formula  space group  system  method  remark  result
m-ZrO2  -  Cr_{Zr}, charge 0, spin 1, about C1 symmetry, nucleus: Zr with 7 O at 2.06 to 2.28 Å, 3.27 Å from the atom with the most spin  hybrid DFT (HSE06)  hardly checked against measurements for such a metal; the isotropic part is numerically unsure by about 3 MHz; the isotropic part lacks core polarization  ⁹¹Zr Fermi contact term A_iso -5.21 MHz
diamond-cubic Ge  Fd-3m  C on Ge's site next to N on Ge's site, at the measured lattice, charge 0, spin 1/2, about C3v symmetry, nucleus: Ge with 4 Ge at 2.44 to 2.47 Å, 3.54 Å from the atom with the most spin, mean of 3 alike  hybrid DFT (HSE06)  the isotropic part lacks core polarization  ⁷³Ge hyperfine principal value A_1 (ordered by increasing magnitude) -11.1 MHz; ⁷³Ge A-tensor principal component (second largest in magnitude) -11.4 MHz; largest-magnitude principal value of the ⁷³Ge hyperfine tensor -19.5 MHz
SiH(OSiH3)(SiH3)-SiH3 cluster model of Si native oxide with its Si-Si bond oxidized by H2O2 and HF in aqueous solution  -  alternative pathway (not the lowest found), one-step oxidation, +3 explicit H2O, 1 M etchant preassociated  LC-ωPBE-D3(BJ)/SMD//B3LYP-D4  this method missed its lab check  largest free energy barrier at 25 °C measured from the reactants or any preceding minimum 126.2 kJ mol⁻¹
hydrogen-passivated germanium (001) surface with 2×1 periodicity  -  reaction SiH2Cl2(g) + H* → SiHCl2* + H2(g) (exchange with a surface group; the two bonds swap partners) at a surface Sn atom next to Ge, 2.56 nm² surface cell  transition-state theory on RPBE//r2SCAN+rVV10  not checked against measurements; a lower path may exist  base-10 logarithm of the per-site rate (s⁻¹, per free site) of barrier crossing from the gas at 1 Torr and 300 °C -18.9; base-10 logarithm of the per-site rate (s⁻¹, per free site) of barrier crossing from the gas at 1 Torr and 400 °C -15.8; base-10 logarithm of the per-site rate (s⁻¹, per free site) of barrier crossing from the gas at 1 Torr and 500 °C -13.4
fluorine segregated at the Ru(0001)∥Si-terminated 3C-SiC(111) coincidence interface  -  solute coverage 1 atom per 0.76 nm², 4:3 coincidence cell, 30° rotation, SiC strained 1.4% and 1.4%  DFT (r2SCAN)  this method missed its lab check; an idealized interface, with no sites tried inside the SiC; includes a transfer of charge that parted faces wouldn't have  ΔW_sep per solute atom (Rice-Wang), solute on the SiC fracture surface, negative for embrittlement -4.44 eV; change in ideal work of separation per unit area on solute segregation, solute remaining on the SiC surface -0.94 J m-2
a free-standing (001) film of 6 cation layers cut from monoclinic (P21/c) ZrO2  -  2×1 cell, bare, doped with 1 Ti for Zr per 54 Å² cell, dopants in the outermost cation layer  r2SCAN on r2SCAN+rVV10 geometries  the same calculation in r2SCAN+rVV10 missed its lab check  segregation energy ΔE_seg with respect to the slab's middle layers (negative values favour segregation) -0.844 eV per Ti
monoclinic HfO2 (-111) surface after fluorination (18.3 × 10¹⁴ F atoms/cm²)  -  C atom (in CH4, which has no bond to the surface; bonded to 4 H) of reacted AlHMe2 (split into CH3Al (on F) and CH4 (with no bond to the surface)), θ = 0.76 nm⁻²  PBEsol ΔSCF on r2SCAN+rVV10 geometries  its lab check passed, but had no case like this; the surface is metastable, as it has a lower form; other products may be lower  C 1s BE (vs. E_vac of the adsorbate-free surface, one-point calibration to experiment) 290.65 eV
ZrC  Fm-3m, No. 225  vacancy-mediated migration of Bi, substituting for C, as a complex with a vacant C site  RPBE on r2SCAN geometries  not checked against measurements; activation energies built on it missed their lab check  3D migration barrier 3.30 eV; maximum saddle-point energy of the dopant-moving jumps, with the lowest dopant–vacancy pair as zero 2.50 eV